With transition-state theory on rev-vdW-DF2//r²SCAN+rVV10, we obtain for the reaction Hf(NMe2)4 → HfC8H24N4(H)* (in which the surface's O-H bond parts, with what it took from the surface in brackets; Hf(NMe2)4 = tetrakis(dimethylamido)hafnium) at a full inhibitor layer of phenylphosphonic acid (bound by PhPO3H2 + OH* → PC6H5O3* + H* + H2O; 3.3 per nm²), less one molecule per cell, on amorphous HfO2 with 6.7×10¹⁴ OH/cm² (lateral cell area 1.19 nm², under 10 Pa of gas) (remark: not checked against measurements; from a constrained structure, not a true saddle; one patch of a glass that a learned potential made; the product can fall back, so it assumes a further step that takes 1 s; the top may be a constrained point on the way into the layer; with estimated vibrations) a base-10 logarithm of the per-site net rate in s⁻¹ at 150 °C, assuming no competing reactions of -12.3, a base-10 logarithm of the per-site net rate in s⁻¹ at 250 °C, assuming no competing reactions of -13.9 and a base-10 logarithm of the per-site net rate in s⁻¹ at 350 °C, assuming no competing reactions of -15.0.